Simulation summary

gas-phase dissociative ionization e⁻ + Cu(acac)(C2H4) → Cu(acac) + C2H4⁺ + 2 e⁻, acac: acetylacetonato by PBE0-D3(BJ)//ωB97X-D3(BJ) (remark: not checked against measurements) -> thermochemical threshold energy at 0 K 11.87 eV
dissociative ionization of gaseous CuHF into CuH + F⁺ + 2 e⁻ by electron impact by r2SCAN-D4//ωB97X-D3(BJ) (remark: not checked against measurements) -> thermochemical threshold energy at 0 K 21.04 eV
the gas-phase dissociative ionization e⁻ + Hf(CF3)Cl3 → Hf(CF3)Cl2 + Cl⁺ + 2 e⁻ by ωB97M-V//ωB97X-D3(BJ) (remark: not checked against measurements) -> thermochemical threshold energy at 0 K 18.39 eV
the gas-phase dissociative electron attachment e⁻ + PhPO3H2 → C6H6O2P (SMILES O=[P](O)c1ccccc1) + OH⁻, parent molecule: phenylphosphonic acid by ωB97M-V//ωB97X-D3(BJ) (remark: not checked against measurements) -> thermochemical threshold energy at 0 K 3.37 eV
gas-phase dissociative ionization e⁻ + HiPr-fmd → CH3CHNHCHNCH(CH3)2⁺ + CH3 + 2 e⁻, parent molecule: N,N'-diisopropylformamidine by B2GP-PLYP-D3(BJ)//ωB97X-D3(BJ) (remark: this method's mean absolute error is over its lab check's limit) -> thermochemical threshold energy at 0 K 9.07 eV
dissociative electron attachment to gas-phase HfFCl3 yielding HfFCl2⁻ + Cl by r2SCAN-D4//ωB97X-D3(BJ) (remark: not checked against measurements) -> thermochemical threshold energy at 0 K 4.17 eV
the gas-phase dissociative electron attachment e⁻ + MoO2ClBr → MoOClBr⁻ + O by ωB97M-V//ωB97X-D3(BJ) (remark: not checked against measurements; unsure, as CCSD(T) disagrees) -> thermochemical threshold energy at 0 K 3.47 eV
gas-phase ion-pair formation e⁻ + Ru(EtCp) → Ru⁺ + EtCp⁻ + e⁻ by ωB97M-V//ωB97X-D3(BJ) (remark: not checked against measurements; unsure, as CCSD(T) disagrees; an atom's spin-orbit lowering may be too small) -> thermochemical threshold energy at 0 K 8.49 eV
the gas-phase dissociative ionization e⁻ + Mo(Me-amd)2 → Mo(Me-amd)⁺ + Me-amd + 2 e⁻, Me-amd: N,N'-dimethylacetamidinato by PBE0-D3(BJ)//ωB97X-D3(BJ) (remark: not checked against measurements) -> thermochemical threshold energy at 0 K 9.90 eV
the gas-phase ion-pair formation e⁻ + GaH(OH)2 → Ga(OH)2⁺ + H⁻ + e⁻ by r2SCAN-D4//ωB97X-D3(BJ) (remark: not checked against measurements) -> thermochemical threshold energy at 0 K 10.47 eV
gas-phase DI process e⁻ + Pd(OH)2 → 2e⁻ + Pd(OH)⁺ + OH by CCSD(T)//ωB97X-D3(BJ) (remark: not checked against measurements) -> thermochemical threshold energy at 0 K 11.51 eV
gas-phase ion-pair formation e⁻ + PhSH → Ph⁺ + SH⁻ + e⁻, parent molecule: benzenethiol by PBE0-D3(BJ)//ωB97X-D3(BJ) (remark: not checked against measurements) -> thermochemical threshold energy at 0 K 9.74 eV
gas-phase dissociative ionization e⁻ + Ta(O)Me2 → Ta(O)Me⁺ + CH3 + 2 e⁻ by CCSD(T)//ωB97X-D3(BJ) (remark: not checked against measurements) -> thermochemical threshold energy at 0 K 10.60 eV
gas-phase dissociative electron attachment e⁻ + TaCl4(OiPr) → TaCl3(OiPr)⁻ + Cl by r2SCAN-D4//ωB97X-D3(BJ) (remark: not checked against measurements) -> thermochemical threshold energy at 0 K 2.68 eV
gas-phase dissociative ionization e⁻ + GeCl3(OiPr) → GeCl2(OiPr)⁺ + Cl + 2 e⁻ by PBE0-D3(BJ)//ωB97X-D3(BJ) (remark: not checked against measurements) -> thermochemical threshold energy at 0 K 11.65 eV
gas-phase dissociative electron attachment e⁻ + SiH2(OEt)2 → SiH(OEt)2 + H⁻ by CCSD(T)//ωB97X-D3(BJ) (remark: not checked against measurements) -> thermochemical threshold energy at 0 K 3.35 eV